* trigonal GaAl2P3 [#156], (11-20) slab, thickness t = 3.9 Å: DFT-PBEsol surface energy 0.77 J/m2
* monoclinic ordered Sn0.2Ge0.8 [#12]: DFT-r2SCAN density of states N(E) averaged over approximately EF ± 0.4 eV 0.036 states/eV per atom
* In3P2As [P3m1]: PBE+D3 theoretical bandgap energy 0.36 eV
* lonsdaleite Si, (11-20) slab, 7.6-Å-thick slab passivated with hydrogen: DFT-HSE06 VBM depth below vacuum 5.35 eV
* Ge9Si [Cm], neutral Ge vacancy (site 6 of 9), 30-atom cell: DFT-PBE average nearest-neighbor outward relaxation at the defect site -0.295 angstrom, maximum displacement of a host atom from its unrelaxed position 0.323 angstrom
* orthorhombic CsI3 [#62], (001) slab, thickness t = 10.1 Å: HSE06@PBE EA 3.78 eV
* trigonal ordered AlAs0.5Sb0.5 [#156], (11-20) slab, thickness t = 6.3 Å: HSE06@PBE theoretical bandgap energy 1.11 eV
* tetragonal YGe2TaO8 [#82]: DFT-PBEsol bulk modulus B 214 GPa
* half-Heusler ScAuSn [F-43m], (110) surface, 6.8 Å film: DFT-HSE06 vacuum work function 4.30 eV
* cubic Rb2NiF6 [#225], O substitutional on F (O_F), x_O = 16.7%: DFT-PBEsol lattice constant a 8.404 angstrom, mean shortest interatomic distance from the doping site 1.729 angstrom, relative change in volume per atom -0.235 %
* monoclinic TiMo [#12]: DFT (LDA) density of states N(E) averaged over approximately EF ± 0.2 eV 1.366 states/eV per atom
* rhombohedral NaLiTiMoO6 [#146]: rSCAN (remark: doubtful: it includes the strain energy of another functional's geometry) mixing enthalpy with respect to R3 Li2TiMoO6 and R3 Na2TiMoO6 18.63 meV per atom
* rhombohedral ordered GaAs0.8Sb0.2 [#160], (11-20) slab, thickness t = 4.1 Å: PET-MAD-S 1.6+D3(BJ) (machine-learned potential) surface energy 0.64 J/m2
* cubic Y3LuNi4Sb4 [#215]: DFT-r2SCAN formation energy from the elements -0.99 eV per atom
* monoclinic TaNb2N3 [#8]: DFT-PBEsol shortest nearest-neighbor distance 2.201 angstrom
* CaLa5 [C2/m]: DFT-PBEsol density of states N(E) averaged over approximately EF ± 0.2 eV 1.520 states/eV per atom